Computed values

At the PBEsol level, the (1 0 0) surface of Mg2HgZn2Se5 (I-4m2, tetragonal) (8.3 Å slab) shows an electron affinity of 4.17 eV.
According to PET-MAD-S 1.6 (machine-learned potential), a V(Pt)[0] center (site 4 of 4) in Nb2Pt9Au (P4/mmm, tetragonal) (24-atom supercell, elemental reference states) has an E_form of 1.82 eV.
At the r2SCAN level, a V(Rh)[0] center in RhPt (P4/nmm, tetragonal) (32-site supercell) shows a density of states N(E) averaged over approximately E_F ± 0.4 eV of 1.359 states/eV per atom.
At the AM05 level, a V(Pt)[0] center in Rh3PtGa2 (P2/m, monoclinic) (24-site supercell) shows a density of states N(E) averaged over approximately E_F ± 0.4 eV of 0.783 states/eV per atom.
At the MS-PBEl level, a C(i)[0] center in Ni2Cu13 (P-1, triclinic) (30-site supercell) shows a density of states N(E) averaged over approximately E_F ± 0.4 eV of 0.411 states/eV per atom.
According to r2SCAN, α-TeO2 (P4_12_12, tetragonal) has an a of 4.845 Å and a cell parameter along the c axis of 7.702 Å. When it is measured, a = 4.805, c = 7.609 Å (tetragonal, distorted rutile).
At the SOGGA level, Cu substituting for Pd (next to 8 Pd and 4 Te) in Pd5Au2Te (C2/m) (1 in 20) shows a substitution energy of -0.01 eV.
According to PBEsol, a Zr(Sn) center in L12 Ni3Sn (Pm-3m, cubic) (1 in every 8 substituted) has a density of states N(E) averaged over approximately E_F ± 0.4 eV of 0.787 states/eV per atom.